First-principles data

Within r2SCAN, tetragonal Dy₂MgGe₂ (P4/mbm, #127) is found to have an electrical resistivity of a square nanowire 8 nm wide at room temperature (r2SCAN) of 42.3 micro-ohm cm.

Within r2SCAN, tetragonal HfZnGa₂ (P4/mmm, #123) is found to have an electrical resistivity of a square nanowire 8 nm wide at room temperature (r2SCAN) of 25.4 micro-ohm cm.